We ran DFT (LDA) on AgCo2 in P-3m1, No. 164 and found that its density of states within about 0.4 eV of the Fermi energy is 0.927 states/eV per atom, its spin polarization P close to the Fermi level is -60.30 % and its maximum atom-resolved spin moment is 1.682 Bohr magnetons.

When S substituting for P in BaPd2PAs in P4/mmm (25% S) is calculated with DFT (PBE) (remark: doubtful), the density of states within about 0.4 eV of the Fermi energy is 0.408 states/eV per atom.